Computed values

- FeCo2 (C2/m): HSE06 (remark: doubtful: it includes the strain energy of another functional's geometry) formation energy from the elements -0.27 eV atom⁻¹
- Sc5SbSe4 (Immm): PBEsol formation energy from the elements -1.53 eV atom⁻¹
- Pt5PdTe12 (C2/m): rev-vdW-DF2 formation energy from the elements -0.34 eV atom⁻¹
- CsAuClF2 (C2/m): r2SCAN formation energy from the elements -1.71 eV atom⁻¹
- Hf3ZrMo2Ge4 (Amm2): r2SCAN formation energy from the elements -0.69 eV atom⁻¹
- TiNi5 (Cmmm): r2SCAN formation energy from the elements -0.27 eV atom⁻¹
- CaHfNi2 (P4/mmm): PET-OMat-S (machine-learned potential) formation energy from the elements -0.32 eV atom⁻¹
- NiSe (R-3m): MACE-MPA-0 (machine-learned potential) (remark: doubtful: it includes the strain energy of another functional's geometry) formation energy from the elements -0.28 eV atom⁻¹; vs experiment: NiSe (phase not stated): formation enthalpy = -74.893 kJ/mol, or -0.38811 eV/atom
- In3P2Sb (Pmm2): PBEsol formation energy from the elements -0.12 eV atom⁻¹
- Nb4AgAu3In4 (Imm2): PET-OMat-S (machine-learned potential) formation energy from the elements 0.04 eV atom⁻¹
- PdPt2Ge4 (P2/m): MACE-MPA-0 (machine-learned potential) formation energy from the elements -0.36 eV atom⁻¹
- MgHg4STe2Se2 (Pm): r2SCAN formation energy from the elements -0.39 eV atom⁻¹